Calculated properties

Within GGA-PBEsol, Sc₄AsTe₃ (space group Cmmm) is found to have a DOS near EF (about ±0.4 eV) of 0.553 states/eV per atom.
A neutral Au-on-Bi antisite in Mg6AuBi2 (space group P-62m) (27-atom cell) was studied in PBEsol+SOC, where its DOS near EF (about ±0.4 eV) equals 0.335 states/eV per atom.